transition-state theory on ωB97M-V//r²SCAN+rVV10 gives the reaction O-[C3H9Si]* + ZrCp(NMe2)3 → O-Zr(C5H5)(NMe2)2* + [C3H9Si]NMe2 (ZrCp(NMe2)3 = (cyclopentadienyl)tris(dimethylamido)zirconium) at a full inhibitor layer of (dimethylamino)trimethylsilane (bound by SiMe3(NMe2) + H* → SiC3H9* + C2H7N; 2.8 per nm²), less one molecule per cell, on amorphous SiO2 with 4.1 OH per nm² (1.45 nm² cell, gas at 10 Pa) (remark: not checked against measurements; a higher saddle may lie on the way; from a constrained structure, not a true saddle; one patch of a glass that a learned potential made; the slab has a lower form; with estimated vibrations) a log10 k_fwd (k_fwd in s⁻¹, adsorbed reactant) at 250 °C of -13.3. rev-vdW-DF2//r²SCAN+rVV10 gives the reaction O-[C3H9Si]* + ZrCp(NMe2)3 → O-Zr(C5H5)(NMe2)2* + [C3H9Si]NMe2 (ZrCp(NMe2)3 = (cyclopentadienyl)tris(dimethylamido)zirconium) at a full inhibitor layer of (dimethylamino)trimethylsilane (bound by SiMe3(NMe2) + H* → SiC3H9* + C2H7N; 2.5 per nm²), less one molecule per cell, on a-HfO2 (6.7 OH/nm²) (1.19 nm² cell) (remark: not checked against measurements; one patch of a glass that a learned potential made) a reaction energy from the separated reactants to the adsorbed products of -1.24 eV and a reaction energy including product desorption, relative to the separated reactants of -0.60 eV. transition-state theory on rev-vdW-DF2//r²SCAN+rVV10 predicts that the reaction MoCl5 → MoCl4* + Cl* at a full inhibitor layer of aniline (bound by aniline → C6H6N* + ½ H2; 3.3 per nm²) on bare (10-10) face of ruthenium (0.92 nm² cell, gas at 10 Pa) (remark: not checked against measurements; each molecule is taken to wait as the bound ion; its electronic state is in doubt; r2SCAN+rVV10's magnetism here may be an artefact; the adsorbed precursor is ionized, so this holds only at about one per cell; the inhibitors move aside, over an unknown barrier; the product can fall back, so it assumes a further step that takes 1 s; with estimated vibrations) has a log10(net TOF / s⁻¹) at 250 °C, without competing reactions of -11.2, a log10(net TOF / s⁻¹) at 400 °C, without competing reactions of -10.6 and a log10(net TOF / s⁻¹) at 550 °C, without competing reactions of -11.3. transition-state theory on r²SCAN+rVV10 gives RuO4 adsorbed on a full inhibitor layer of butyltrihydroxysilane (bound by Si(nBu)(OH)3 → SiC4H11O3* + ½ H2; 5.4 per nm²), less one molecule per cell, on bare Cu(111) (1.48 nm² cell, gas at 10 Pa) (remark: not checked against measurements; it binds more strongly between the inhibitors; the reference layer relaxed to a lower form; with estimated vibrations) a log10(θ) at adsorption-desorption equilibrium for the intact molecule, 250 °C, reactions ignored of -3.4. r²SCAN+rVV10 predicts that the reaction N-H* + RuCp2 → N-Ru(C5H5)* + CpH (RuCp2 = bis(cyclopentadienyl)ruthenium) on β-Si3N4(0001) (surface groups per nm²: 6.0 Si-H, 6.0 NH) (1.50 nm² cell) (remark: not checked against measurements; other bonds change too; the gaseous product is hardly bound there) has a reaction energy from the separated reactants to the adsorbed products of 2.35 eV. rev-vdW-DF2//r²SCAN+rVV10 predicts that bis(ethylcyclopentadienyl)ruthenium adsorbed on a full inhibitor layer of aniline (bound by aniline → C6H6N* + H*; 2.7 per nm²) on amorphous Al2O3 with no terminating surface groups (1.11 nm² cell) (remark: not checked against measurements; one patch of a glass that a learned potential made) has a molecular adsorption energy (negative if bound) of -1.18 eV. transition-state theory on optB88-vdW//r²SCAN+rVV10 predicts that the reaction Ru(EtCp)(dmpd) → C14H19Ru* + H* (by C-H scission, with the H going to the surface's N; Ru(EtCp)(dmpd) = (2,4-dimethylpentadienyl)(ethylcyclopentadienyl)ruthenium) on clean distorted cubic-phase TaN(100) (1.54 nm² cell, gas at 10 Pa) (remark: r2SCAN+rVV10 missed its lab check on sticking probabilities; a higher saddle may lie on the way; a structure isn't fully relaxed; crowded by its periodic images; its electronic state is in doubt; the adsorbed molecule has a nearly broken bond; the ideal slab's distortion is peculiar to this cell; the product can fall back, so it assumes a further step that takes 1 s; with estimated vibrations) has a log10(net TOF / s⁻¹) at 150 °C, without competing reactions of -10.8, a log10(net TOF / s⁻¹) at 250 °C, without competing reactions of -8.5, a log10(net TOF / s⁻¹) at 350 °C, without competing reactions of -6.9 and a log10(net TOF / s⁻¹) at 450 °C, without competing reactions of -5.7. HSE06-D3(BJ)//r²SCAN+rVV10 predicts that the reaction O-[C3H9Si]* + Ru(EtCp)2 → O-Ru(EtCp)* + [C3H9Si]EtCp (Ru(EtCp)2 = bis(ethylcyclopentadienyl)ruthenium) at a full inhibitor layer of (dimethylamino)trimethylsilane (bound by SiMe3(NMe2) + H* → SiC3H9* + C2H7N; 2.8 per nm²), less one molecule per cell, on native oxide of Co metal (wurtzite CoO(0001) model, 5.7 bridging OH groups per nm²) (1.40 nm² cell) (remark: not checked against measurements; a higher saddle may lie on the way; from a constrained structure, not a true saddle) has an apparent activation energy relative to the separated reactants of 3.51 eV and an activation energy Ea referenced to the adsorbed state of 4.57 eV.